{"compound": "Cu5Au", "space_group": "Pmmn", "system": "uniaxial strain ε = +0.75% along [001]", "method": "EAM (force field)", "energy relative to the unstrained cell [meV/atom]": 0.304, "uniaxial stress, positive in tension [GPa]": 1.027}
{"compound": "ZnBa2SeO6", "space_group": "Fm-3m", "system": "+2.4% uniaxial deformation along [001], cell otherwise fixed", "method": "PBEsol", "energy relative to the unstrained cell [meV/atom]": 2.831, "uniaxial stress, positive in tension [GPa]": 3.288}
{"compound": "Al5BNP3As2", "space_group": "Pm", "system": "+2% biaxial strain in the (100) plane, other dimensions held", "method": "PET-MAD-S 1.6 (machine-learned potential)", "energy relative to the unstrained cell [meV/atom]": 9.564, "mean in-plane stress, positive in tension [GPa]": 4.144}
{"compound": "Al2Cd2Se3Te2", "space_group": "P-3m1", "system": "under biaxial strain of -1.5% in the (0001) plane", "method": "PET-MAD-S 1.6+D3(BJ) (machine-learned potential)", "energy relative to the unstrained cell [meV/atom]": 3.954, "mean in-plane stress, positive in tension [GPa]": -1.588}
{"compound": "Al6CoGe2", "space_group": "P-6", "system": "-4.5% uniaxial deformation along [11-20], cell otherwise fixed", "method": "MACE-MPA-0 (machine-learned potential)", "energy relative to the unstrained cell [meV/atom]": 9.989, "uniaxial stress, positive in tension [GPa]": -4.717}
{"compound": "delafossite CuScO2", "space_group": "R-3m", "system": "under biaxial strain of +1.5% in the (0001) plane", "method": "r2SCAN", "energy relative to the unstrained cell [meV/atom]": 3.737, "mean in-plane stress, positive in tension [GPa]": 3.381}
{"compound": "pyrochlore In2Si2O7", "system": "(001) biaxial strain, ε∥ = +2%, ε⊥ = 0", "method": "r2SCAN", "remark": "doubtful: two programs disagree under PBEsol", "energy relative to the unstrained cell [meV/atom]": 13.41}
{"compound": "ordered Rb0.5Li1.5S", "space_group": "C2/m", "system": "under biaxial strain of +0.75% in the (100) plane", "method": "r2SCAN", "energy relative to the unstrained cell [meV/atom]": 0.019, "mean in-plane stress, positive in tension [GPa]": 0.430}
{"compound": "thiourea (CH4N2S)", "space_group": "Pnma", "system": "uniaxial strain ε = +2.4% along [001]", "method": "PET-MAD-S 1.6+D3(BJ) (machine-learned potential)", "energy relative to the unstrained cell [meV/atom]": 0.287, "uniaxial stress, positive in tension [GPa]": 0.325}
{"compound": "AgAu8", "space_group": "I4/mmm", "system": "uniaxial strain ε = +1% along [110]", "method": "EAM (force field)", "energy relative to the unstrained cell [meV/atom]": 0.452, "uniaxial stress, positive in tension [GPa]": 0.934}
{"compound": "Co7Ti", "space_group": "Fm-3m", "system": "under biaxial strain of -2.25% in the (001) plane", "method": "PBEsol", "energy relative to the unstrained cell [meV/atom]": 10.09, "mean in-plane stress, positive in tension [GPa]": -6.526}
{"compound": "CuGaTi2O6", "space_group": "R3", "system": "-3.6% biaxial strain in the (10-10) plane", "method": "PBEsol", "energy relative to the unstrained cell [meV/atom]": 24.59, "mean in-plane stress, positive in tension [GPa]": -10.81}